Relaxed structures from a DFT study of Ru at the coincidence interface of Rh(111) with β-Si3N4(0001)

They can include metastable forms and reference structures, such as a clean host or a free molecule. Learned potentials proposed many of the starting structures, and made any amorphous part.

A slab (N96Rh125RuSi72), relaxed in r2SCAN with the first 67 atoms held:
294
Lattice="13.4368 0 0 -6.7184 11.6366 0 0 0 34" pbc="T T F"
N 11.208 1.063 15.329
N 2.041 1.396 15.323
N 6.912 1.42 15.329
N 4.489 4.951 15.323
N 0.187 5.293 15.323
N 8.804 5.268 15.328
N -2.246 8.872 15.328
N 6.876 9.137 15.328
N 2.033 9.157 15.329
Si 5.164 1.599 15.392
Si -1.199 2.487 15.392
Si 9.484 3.669 15.429
Si -1.53 5.523 15.445
Si 5.546 6.323 15.445
Si 2.751 7.554 15.392
Si 5.152 9.348 15.429
Si -1.201 10.26 15.429
Si -4.018 11.432 15.445
N -2.229 3.907 15.501
N 4.496 7.736 15.501
N -2.269 11.634 15.501
N 2.239 3.88 16.629
N 8.957 0.001 16.717
Si 1.521 2.249 16.732
N -0.155 2.424 16.71
N 4.697 2.535 16.71
Si 4.01 4.074 16.732
Si 1.185 5.317 16.732
N 2.175 6.682 16.71
N -4.48 7.759 16.713
Si 10.708 0.245 16.761
Si 7.87 1.396 16.761
N 9.006 2.753 16.848
Si 8.342 6.039 16.802
N 6.59 6.101 16.846
N -1.86 6.539 16.846
Si -2.683 8.087 16.802
Si 7.775 9.151 16.802
Si 1.574 9.999 16.761
N 4.597 10.22 16.848
N -0.169 10.304 16.848
N -4.733 10.638 16.846
Rh 6.217 4.757 18.527
Rh -0.51 6.887 18.527
Rh -5.709 11.633 18.527
Rh 10.272 2.327 18.563
Rh 8.904 4.658 18.646
Rh -1.767 9.263 18.646
Rh 3.595 9.336 18.563
Rh 6.298 9.356 18.646
Rh -0.433 11.614 18.563
Rh -0.466 2.344 18.696
Rh 4.921 2.306 18.696
Rh 2.261 6.99 18.696
Rh 3.647 0.03 18.823
Rh 8.957 0.001 18.842
Rh 11.728 0.05 18.779
Rh 7.529 2.376 18.779
Rh -1.799 4.586 18.823
Rh -3.114 6.835 18.813
Rh 4.869 7.025 18.823
Rh 7.474 7.038 18.813
Rh 0.896 9.214 18.779
Rh -4.362 9.404 18.813
Rh 2.267 2.317 18.878
Rh 0.871 4.637 18.878
Rh 3.578 4.686 18.878
Ru 6.255 11.547 6.134
N 4.463 0.019 6.504
N 11.242 3.772 6.494
N 4.54 7.877 6.506
N 1.849 1.304 6.708
N 6.944 1.426 6.693
Si -1.139 2.285 6.729
N 4.488 5.006 6.724
N 0.219 5.272 6.688
N 8.8 5.273 6.732
N -2.263 8.815 6.676
N 2.014 9.191 6.69
N 11.402 0.863 6.848
Si 5.22 9.567 6.751
N 6.94 9.688 6.778
Si 5.364 1.454 6.942
Si -1.364 5.25 6.937
Si 2.842 7.839 6.936
Si -1.438 10.159 6.941
Si 2.784 0.013 6.979
Si 9.575 3.886 6.963
Si 5.286 6.38 6.968
Si 1.219 5.299 8.036
N 8.928 7.79 8.033
Si -2.743 7.939 8.033
N 8.92 0.003 8.094
Si 7.917 1.43 8.068
Si 1.517 2.275 8.087
N 4.649 2.425 8.142
N 2.256 3.869 8.058
Si 3.992 4.097 8.051
Si 8.258 6.16 8.059
N -2.054 6.289 8.133
N 2.307 6.722 8.132
Si 7.936 9.244 8.11
Si 1.512 10.023 8.058
Si 10.639 0.124 8.198
N -0.216 2.512 8.19
N 9.043 2.799 8.167
N 6.502 6.444 8.165
N -0.251 10.267 8.156
N -4.351 10.579 8.226
N 4.555 10.143 8.267
N 4.5 0.011 9.588
N 11.2 1.015 9.614
N 1.993 1.42 9.593
N 6.961 1.491 9.581
Si 5.215 1.627 9.627
Si -1.216 2.453 9.603
Si 9.442 3.712 9.633
N -2.24 3.897 9.566
N 4.525 4.87 9.581
N 8.684 5.301 9.582
N 0.254 5.359 9.565
Si -1.499 5.505 9.618
Si 5.518 6.318 9.638
Si 2.71 7.58 9.619
N 4.473 7.733 9.595
N -2.212 8.744 9.568
N 1.943 9.165 9.579
N 6.952 9.234 9.591
Si 5.189 9.346 9.641
Si -1.211 10.188 9.632
Si -3.972 11.477 9.675
Si 7.928 1.425 11.024
Si 1.522 2.279 11.027
N -0.232 2.453 11.043
N 2.239 3.883 11.026
Si 3.986 4.07 11.021
Si 1.202 5.302 11.015
Si 8.248 6.154 11.029
N 2.234 6.726 11.047
N -4.479 7.761 11.025
Si -2.732 7.945 11.02
Si 7.92 9.178 11.036
Si 1.522 10.028 11.023
N 2.236 11.635 11.032
Si 10.704 0.179 11.052
N 4.706 2.462 11.05
N 8.956 2.855 11.061
N -2.005 6.343 11.055
N 6.498 6.331 11.069
N -0.231 10.208 11.06
N 4.706 10.207 11.081
N -4.479 10.605 11.081
N 4.474 0.002 12.521
N 11.214 1.025 12.485
N 1.993 1.411 12.474
N 6.944 1.445 12.47
Si 5.189 1.609 12.495
Si -1.203 2.463 12.491
Si 9.453 3.695 12.511
N -2.24 3.885 12.514
N 4.501 4.905 12.47
N 0.22 5.326 12.466
N 8.724 5.295 12.477
Si -1.529 5.495 12.512
Si 5.522 6.337 12.521
Si 2.732 7.569 12.492
N 4.482 7.754 12.525
N -2.226 8.787 12.472
N 1.994 9.169 12.471
N 6.94 9.195 12.483
Si 5.189 9.361 12.521
Si -1.208 10.22 12.511
Si -3.994 11.449 12.532
N 8.956 0 13.94
Si 10.705 0.183 13.918
Si 7.924 1.424 13.91
Si 1.522 2.272 13.91
N -0.227 2.455 13.924
N 4.708 2.459 13.924
N 2.238 3.881 13.924
Si 3.991 4.067 13.907
Si 1.2 5.306 13.905
Si 8.259 6.146 13.923
N 2.234 6.729 13.923
N -4.478 7.759 13.944
Si -2.731 7.96 13.92
Si 7.911 9.169 13.926
Si 1.523 10.03 13.91
N 8.961 2.845 13.955
N 6.51 6.318 13.964
N -2.006 6.358 13.959
N -0.226 10.22 13.954
N 4.697 10.212 13.962
N -4.503 10.599 13.969
Rh 11.618 1.544 20.849
Rh 2.249 8.556 20.85
Rh 0.89 1.524 20.922
Rh 6.286 1.527 20.851
Rh 4.947 3.885 20.922
Rh 0.877 6.218 20.921
Rh 8.921 6.186 20.914
Rh -3.104 8.508 20.913
Rh 4.916 8.554 20.949
Rh 7.617 8.569 20.913
Rh 3.631 1.54 20.979
Rh 8.952 1.556 20.958
Rh -0.479 3.837 20.98
Rh 2.238 3.872 21.032
Rh 7.598 3.891 20.963
Rh 10.287 3.852 20.952
Rh -1.786 6.184 20.962
Rh 3.564 6.249 20.979
Rh 6.25 6.205 20.964
Rh -0.454 8.508 20.964
Rh 0.889 10.849 20.958
Rh -4.467 10.873 20.963
Rh -1.767 10.855 20.953
Rh 3.593 10.857 20.961
Rh 6.292 10.863 20.966
Rh -0.441 0.772 23.133
Rh 2.244 0.773 23.149
Rh 4.942 0.772 23.14
Rh 7.616 0.775 23.129
Rh 10.303 0.767 23.128
Rh 6.266 3.104 23.134
Rh 8.947 3.105 23.144
Rh 11.637 3.083 23.143
Rh -0.449 5.42 23.149
Rh 4.921 5.428 23.148
Rh 10.289 5.416 23.131
Rh 0.89 7.746 23.134
Rh 3.574 7.767 23.14
Rh 6.268 7.768 23.129
Rh 8.957 7.752 23.093
Rh -3.122 10.074 23.131
Rh -0.45 10.068 23.144
Rh 2.234 10.079 23.129
Rh 4.938 10.086 23.145
Rh 0.886 3.099 23.166
Rh 3.585 3.09 23.167
Rh 2.244 5.434 23.165
Rh 7.595 5.434 23.152
Rh -1.791 7.733 23.152
Rh -5.806 10.091 23.155
Rh -0.458 2.318 25.312
Rh 2.241 2.321 25.338
Rh 4.934 2.316 25.312
Rh 7.611 2.317 25.324
Rh 10.294 2.318 25.305
Rh -1.798 4.644 25.324
Rh 0.894 4.646 25.338
Rh 6.268 4.643 25.323
Rh 8.953 4.648 25.319
Rh 3.58 4.65 25.336
Rh -3.144 6.973 25.298
Rh -0.443 6.977 25.323
Rh 2.241 6.987 25.311
Rh 4.925 6.983 25.323
Rh 7.614 6.986 25.297
Rh -4.472 9.298 25.3
Rh -1.789 9.3 25.32
Rh 0.9 9.304 25.324
Rh 3.584 9.31 25.304
Rh 6.272 9.305 25.32
Rh -5.828 11.635 25.324
Rh -3.129 11.627 25.324
Rh -0.444 11.628 25.304
Rh 2.239 11.63 25.312
Rh 4.924 11.635 25.324
Rh 0.895 1.548 27.476
Rh 3.587 1.544 27.479
Rh 6.271 1.544 27.472
Rh 8.955 1.545 27.47
Rh 11.64 1.551 27.471
Rh -0.455 3.874 27.481
Rh 2.239 3.877 27.492
Rh 4.926 3.876 27.475
Rh 7.612 3.878 27.478
Rh 10.298 3.877 27.475
Rh -1.791 6.206 27.46
Rh 0.896 6.205 27.474
Rh 3.584 6.209 27.479
Rh 6.272 6.202 27.46
Rh 8.956 6.206 27.46
Rh -3.139 8.528 27.462
Rh -0.449 8.529 27.479
Rh 2.243 8.533 27.471
Rh 4.927 8.532 27.475
Rh 7.617 8.529 27.463
Rh -4.483 10.858 27.462
Rh -1.791 10.856 27.476
Rh 0.899 10.858 27.471
Rh 3.581 10.862 27.472
Rh 6.271 10.859 27.478

A slab (N96Rh125RuSi72, net moment 2 μB), relaxed in r2SCAN with the first 67 atoms held:
294
Lattice="13.4368 0 0 -6.7184 11.6366 0 0 0 34" pbc="T T F"
N 11.208 1.063 15.329
N 2.041 1.396 15.323
N 6.912 1.42 15.329
N 4.489 4.951 15.323
N 0.187 5.293 15.323
N 8.804 5.268 15.328
N -2.246 8.872 15.328
N 6.876 9.137 15.328
N 2.033 9.157 15.329
Si 5.164 1.599 15.392
Si -1.199 2.487 15.392
Si 9.484 3.669 15.429
Si -1.53 5.523 15.445
Si 5.546 6.323 15.445
Si 2.751 7.554 15.392
Si 5.152 9.348 15.429
Si -1.201 10.26 15.429
Si -4.018 11.432 15.445
N -2.229 3.907 15.501
N 4.496 7.736 15.501
N -2.269 11.634 15.501
N 2.239 3.88 16.629
N 8.957 0.001 16.717
Si 1.521 2.249 16.732
N -0.155 2.424 16.71
N 4.697 2.535 16.71
Si 4.01 4.074 16.732
Si 1.185 5.317 16.732
N 2.175 6.682 16.71
N -4.48 7.759 16.713
Si 10.708 0.245 16.761
Si 7.87 1.396 16.761
N 9.006 2.753 16.848
Si 8.342 6.039 16.802
N 6.59 6.101 16.846
N -1.86 6.539 16.846
Si -2.683 8.087 16.802
Si 7.775 9.151 16.802
Si 1.574 9.999 16.761
N 4.597 10.22 16.848
N -0.169 10.304 16.848
N -4.733 10.638 16.846
Rh 6.217 4.757 18.527
Rh -0.51 6.887 18.527
Rh -5.709 11.633 18.527
Rh 10.272 2.327 18.563
Rh 8.904 4.658 18.646
Rh -1.767 9.263 18.646
Rh 3.595 9.336 18.563
Rh 6.298 9.356 18.646
Rh -0.433 11.614 18.563
Rh -0.466 2.344 18.696
Rh 4.921 2.306 18.696
Rh 2.261 6.99 18.696
Rh 3.647 0.03 18.823
Rh 8.957 0.001 18.842
Rh 11.728 0.05 18.779
Rh 7.529 2.376 18.779
Rh -1.799 4.586 18.823
Rh -3.114 6.835 18.813
Rh 4.869 7.025 18.823
Rh 7.474 7.038 18.813
Rh 0.896 9.214 18.779
Rh -4.362 9.404 18.813
Rh 2.267 2.317 18.878
Rh 0.871 4.637 18.878
Rh 3.578 4.686 18.878
Ru 6.296 11.604 6.165
N 4.464 0.016 6.506
N 11.236 3.795 6.487
N 4.535 7.87 6.498
N 1.831 1.281 6.711
N 6.946 1.421 6.695
Si -1.181 2.304 6.737
N 4.487 5.003 6.723
N 0.223 5.28 6.685
N 8.789 5.272 6.729
N -2.262 8.812 6.681
N 2.02 9.195 6.696
N 11.303 0.922 6.806
Si 5.263 9.529 6.757
N 6.953 9.576 6.762
Si 5.367 1.452 6.944
Si -1.36 5.262 6.935
Si 2.84 7.838 6.937
Si -1.435 10.156 6.944
Si 2.788 0.004 6.986
Si 9.569 3.888 6.961
Si 5.289 6.374 6.964
Si 3.99 4.094 8.05
Si 1.219 5.298 8.035
Si -2.738 7.935 8.04
N 8.921 0.001 8.108
Si 7.92 1.428 8.07
Si 1.505 2.272 8.084
N 4.646 2.422 8.141
N 2.252 3.863 8.052
Si 8.259 6.154 8.061
N -2.049 6.289 8.136
N 2.308 6.72 8.133
N 8.942 7.774 8.051
Si 7.94 9.217 8.102
Si 1.514 10.027 8.063
Si 10.645 0.146 8.174
N -0.228 2.517 8.189
N 9.039 2.803 8.169
N 6.501 6.441 8.165
N 4.601 10.171 8.248
N -0.25 10.266 8.159
N -4.357 10.568 8.225
N 4.496 0.009 9.585
N 11.199 1.018 9.612
N 1.985 1.415 9.588
N 6.959 1.49 9.582
Si 5.213 1.625 9.627
Si -1.219 2.455 9.607
Si 9.44 3.711 9.634
N -2.242 3.898 9.57
N 4.521 4.872 9.579
N 8.681 5.297 9.585
N 0.254 5.357 9.565
Si -1.498 5.503 9.62
Si 5.517 6.321 9.636
Si 2.711 7.582 9.619
N 4.474 7.742 9.586
N -2.209 8.744 9.572
N 1.949 9.167 9.581
N 6.958 9.226 9.591
Si 5.199 9.354 9.637
Si -1.211 10.188 9.634
Si -3.977 11.471 9.674
N 8.954 -0.001 11.036
Si 10.704 0.182 11.047
Si 7.926 1.424 11.025
Si 1.521 2.277 11.025
N -0.232 2.453 11.045
N 4.704 2.461 11.05
N 2.239 3.881 11.024
Si 3.986 4.07 11.021
Si 1.203 5.301 11.015
Si 8.247 6.153 11.029
N 2.236 6.726 11.047
N -4.477 7.758 11.03
Si -2.731 7.944 11.023
Si 7.922 9.174 11.036
Si 1.524 10.03 11.024
N 8.955 2.854 11.063
N -2.004 6.342 11.056
N 6.496 6.332 11.067
N -0.23 10.209 11.061
N 4.708 10.21 11.076
N -4.479 10.603 11.082
N 4.474 0.001 12.52
N 11.214 1.025 12.485
N 1.993 1.41 12.473
N 6.943 1.445 12.471
Si 5.189 1.609 12.495
Si -1.203 2.462 12.492
Si 9.452 3.694 12.512
N -2.24 3.885 12.516
N 4.5 4.905 12.47
N 0.221 5.326 12.466
N 8.723 5.293 12.478
Si -1.529 5.494 12.512
Si 5.521 6.337 12.52
Si 2.733 7.569 12.492
N 4.482 7.755 12.522
N -2.225 8.787 12.473
N 1.995 9.169 12.471
N 6.94 9.195 12.482
Si 5.189 9.363 12.518
Si -1.207 10.22 12.511
Si -3.994 11.448 12.531
N 8.956 0 13.941
Si 10.705 0.183 13.917
Si 7.924 1.424 13.91
Si 1.522 2.271 13.909
N -0.227 2.455 13.924
N 4.707 2.459 13.924
N 2.239 3.881 13.924
Si 3.991 4.067 13.907
Si 1.2 5.306 13.904
Si 8.259 6.146 13.923
N 2.235 6.729 13.923
N -4.478 7.759 13.945
Si -2.731 7.959 13.92
Si 7.911 9.169 13.925
Si 1.523 10.03 13.91
N 8.961 2.844 13.956
N 6.509 6.318 13.964
N -2.006 6.358 13.96
N -0.226 10.22 13.955
N 4.698 10.212 13.961
N -4.503 10.599 13.969
Rh 11.618 1.544 20.849
Rh 2.249 8.556 20.85
Rh 0.89 1.524 20.922
Rh 6.286 1.527 20.851
Rh 4.947 3.885 20.922
Rh 0.877 6.217 20.921
Rh 8.921 6.185 20.914
Rh -3.104 8.508 20.913
Rh 4.916 8.554 20.949
Rh 7.617 8.569 20.913
Rh 3.631 1.54 20.979
Rh 8.952 1.556 20.958
Rh -0.479 3.837 20.979
Rh 2.238 3.872 21.032
Rh 7.598 3.891 20.963
Rh 10.287 3.852 20.952
Rh -1.786 6.184 20.962
Rh 3.564 6.249 20.979
Rh 6.25 6.205 20.964
Rh -0.454 8.508 20.964
Rh 0.889 10.849 20.957
Rh -4.467 10.873 20.963
Rh -1.767 10.855 20.953
Rh 3.593 10.857 20.961
Rh 6.292 10.863 20.966
Rh -0.441 0.771 23.133
Rh 2.244 0.773 23.149
Rh 4.942 0.772 23.14
Rh 7.616 0.775 23.129
Rh 10.303 0.767 23.128
Rh 6.266 3.104 23.133
Rh 8.947 3.104 23.144
Rh 11.637 3.083 23.143
Rh -0.449 5.42 23.149
Rh 4.921 5.428 23.148
Rh 10.289 5.416 23.131
Rh 0.89 7.746 23.134
Rh 3.574 7.767 23.14
Rh 6.268 7.768 23.129
Rh 8.957 7.752 23.093
Rh -3.122 10.074 23.131
Rh -0.45 10.068 23.144
Rh 2.234 10.079 23.129
Rh 4.938 10.086 23.145
Rh 0.886 3.099 23.166
Rh 3.585 3.09 23.167
Rh 2.244 5.433 23.165
Rh 7.595 5.434 23.152
Rh -1.791 7.733 23.152
Rh -5.806 10.091 23.155
Rh -0.458 2.318 25.312
Rh 2.241 2.321 25.338
Rh 4.934 2.316 25.312
Rh 7.611 2.316 25.323
Rh 10.294 2.318 25.304
Rh -1.798 4.644 25.324
Rh 0.894 4.646 25.338
Rh 3.58 4.65 25.336
Rh 6.268 4.643 25.323
Rh 8.953 4.648 25.319
Rh -3.144 6.972 25.298
Rh -0.443 6.977 25.323
Rh 2.241 6.987 25.311
Rh 4.925 6.983 25.323
Rh 7.614 6.986 25.297
Rh -4.472 9.298 25.3
Rh -1.789 9.3 25.32
Rh 0.9 9.304 25.324
Rh 3.584 9.31 25.304
Rh 6.272 9.305 25.32
Rh -5.828 11.635 25.324
Rh -3.129 11.627 25.324
Rh -0.444 11.628 25.304
Rh 2.239 11.63 25.312
Rh 4.924 11.635 25.324
Rh 0.895 1.548 27.476
Rh 3.587 1.544 27.479
Rh 6.271 1.544 27.472
Rh 8.955 1.545 27.47
Rh 11.64 1.551 27.471
Rh -0.455 3.874 27.481
Rh 2.239 3.876 27.492
Rh 4.926 3.875 27.475
Rh 7.612 3.878 27.477
Rh 10.298 3.877 27.475
Rh -1.791 6.205 27.46
Rh 0.896 6.205 27.474
Rh 3.584 6.209 27.479
Rh 6.272 6.202 27.46
Rh 8.956 6.206 27.46
Rh -3.138 8.528 27.462
Rh -0.449 8.528 27.479
Rh 2.243 8.533 27.471
Rh 4.927 8.532 27.475
Rh 7.617 8.529 27.463
Rh -4.483 10.858 27.462
Rh -1.791 10.856 27.476
Rh 0.899 10.858 27.471
Rh 3.581 10.862 27.472
Rh 6.271 10.859 27.478
